Au4Sn2Sb (P21/m), Mössbauer signal from 121Sb nuclei by r²SCAN => Sb Mössbauer shift δ (w.r.t. InSb) -2.77 mm/s, antimony nuclear quadrupole coupling e²Qq -3.97 mm/s, Vzz(Sb) 9.05 ×10²¹ V/m², antimony electric field gradient (EFG) asymmetry parameter 0.78
Nb6RhSb (Pm-3), Mössbauer signal from 121Sb nuclei by r²SCAN => Sb Mössbauer shift δ (w.r.t. InSb) 3.04 mm/s, antimony nuclear quadrupole coupling e²Qq 0.00 mm/s
Ca2Pd4Ge3Sb (P-4m2), Mössbauer signal from 121Sb nuclei by r²SCAN => Sb Mössbauer shift δ (w.r.t. InSb) 0.27 mm/s, antimony nuclear quadrupole coupling e²Qq 7.44 mm/s, Vzz(Sb) -17.0 ×10²¹ V/m², antimony electric field gradient (EFG) asymmetry parameter 0.00
Sc4Bi3Sb (P2/c), 121Sb Mössbauer spectrum by r²SCAN+rVV10 => Sb Mössbauer shift δ (w.r.t. InSb) 1.36 mm/s, antimony nuclear quadrupole coupling e²Qq -0.03 mm/s
Zr5CoSb3 (P63/mcm), Mössbauer signal from 121Sb nuclei by r²SCAN => Sb Mössbauer shift δ (w.r.t. InSb) 1.86 mm/s, antimony nuclear quadrupole coupling e²Qq 2.90 mm/s, Vzz(Sb) -6.62 ×10²¹ V/m², antimony electric field gradient (EFG) asymmetry parameter 0.78
Ni8Al2Sb (C2/m), Mössbauer signal from 121Sb nuclei by r²SCAN => Sb Mössbauer shift δ (w.r.t. InSb) 3.24 mm/s, antimony nuclear quadrupole coupling e²Qq 2.77 mm/s, Vzz(Sb) -6.33 ×10²¹ V/m², antimony electric field gradient (EFG) asymmetry parameter 0.29
Sc6CuSb2 (P-62m), Mössbauer signal from 121Sb nuclei by r²SCAN => Sb Mössbauer shift δ (w.r.t. InSb) 1.84 mm/s, antimony nuclear quadrupole coupling e²Qq 0.26 mm/s, Vzz(Sb) -0.60 ×10²¹ V/m², antimony electric field gradient (EFG) asymmetry parameter 0.00
LaScSb2 (R-3m), 121Sb Mössbauer spectrum by r²SCAN+rVV10 => Sb Mössbauer shift δ (w.r.t. InSb) 1.09 mm/s, antimony nuclear quadrupole coupling e²Qq -0.36 mm/s, Vzz(Sb) 0.81 ×10²¹ V/m², antimony electric field gradient (EFG) asymmetry parameter 0.00